Simulation summary

We ran r2SCAN+rVV10 on the etch step HBr(g) → Br (on 1 Al) + H (on 1 O) (HBr splitting its H-Br bond, starting over Al and O) on pristine α-Al2O3(1-102) (in-plane cell area of 1.22 nm²) (remark: charges from the smooth valence density) and found that its sum of the Bader charges of the atoms from the gas phase (products adsorbed) is -0.13 e.

We ran r2SCAN+rVV10 on the etch step *GaBr2 + HBr(g) → *GaBr2-Br + H (on 1 Br) (HBr splitting its H-Br bond; once the site has reacted with 2 HBr) on bare amorphous InGaZnO4 (at a site with one Ga that starts bonded to O at 1.86, O at 1.96, O at 2.01, O at 2.03 and Br at 2.36 Å, 1.16 nm² cell) (remark: one patch of a glass that a learned potential made; the reference surface relaxed to a lower form; the site starts with other ligands than the equation's; charges from the smooth valence density) and found that its sum of the Bader charges of the atoms from the gas phase (products adsorbed) is -0.32 e.